Simulation summary

crystal & case & functional & remark & NQCC C_Q for ¹⁷O [MHz] \\
\hline
reduced-density amorphous InGaZnO4 (ρ = 4.75 g cm⁻³) & O atom (bonded to 1 In, 1 Ga and 1 Zn; 2.98 Å from the defect) at an O vacancy holding two H (charge +2; as one H on metal and a hydroxyl; the missing O was bonded to 2 In, 1 Ga and 1 Zn; nearest metals Zn at 2.0 Å, Ga at 2.1 Å, In at 2.6 Å, In at 2.7 Å and Ga at 3.3 Å) & HSE06 on r2SCAN geometries & such values missed their lab check; a learned potential made the glass; the sign means little, as η is near 1 & 5.06 \\